| Formula | Space group | Case | Theory | Remark | Isotropic ⁷³Ge hyperfine coupling a [MHz] | Axial ⁷³Ge hyperfine coupling b (A∥ = a + 2b) [MHz] |
|---|---|---|---|---|---|---|
| alpha-quartz GeO2 | P3121 | Al on Ge's site next to Y on Ge's site, charge -1, spin 1/2, about C1 symmetry, nucleus: Ge with 4 O at 1.71 to 1.75 Å, 3.58 Å from the atom with the most spin | HSE06 | the isotropic part lacks core polarization | 1.87 | 0.04 |